Simulation summary

Crystal & Space group & Method & Remark & Result \\
\hline
cubic perovskite CsCdF3 & No. 221 & G0W0 with the Bethe-Salpeter equation (from r2SCAN) & - & lowest G₀W₀-BSE excitation energy at Q = 0 7.64 eV; computed binding energy of the exciton associated with the optical gap 0.85 eV \\
layered α-AlLiO$_{2}$ & - & G0W0 with the Bethe-Salpeter equation (from r2SCAN) & - & lowest G₀W₀-BSE excitation energy at Q = 0 9.45 eV; computed binding energy of the exciton associated with the optical gap 0.76 eV \\
Cs$_{2}$GeSe$_{2}$Te & C2/m & G0W0 with the Bethe-Salpeter equation (from r2SCAN) & - & lowest G₀W₀-BSE excitation energy at Q = 0 1.84 eV; computed binding energy of the exciton associated with the optical gap 0.61 eV \\
AgHgO$_{4}$V & Imma & G0W0 with the Bethe-Salpeter equation (from r2SCAN) & - & lowest G₀W₀-BSE excitation energy at Q = 0 2.30 eV \\
Ca$_{2}$O$_{6}$Sr & C2/c & G0W0 with the Bethe-Salpeter equation (from r2SCAN) & - & lowest G₀W₀-BSE excitation energy at Q = 0 4.52 eV; computed binding energy of the exciton associated with the optical gap 2.42 eV \\
Dy4O5S & P-3m1 & G0W0 with the Bethe-Salpeter equation (from r2SCAN) & 4f levels left out & lowest G₀W₀-BSE excitation energy at Q = 0 4.70 eV; computed binding energy of the exciton associated with the optical gap 0.34 eV \\
La$_{4}$O$_{9}$Y$_{2}$ & C2/m & G0W0 with the Bethe-Salpeter equation (from r2SCAN) & - & lowest G₀W₀-BSE excitation energy at Q = 0 5.31 eV; computed binding energy of the exciton associated with the optical gap 0.61 eV \\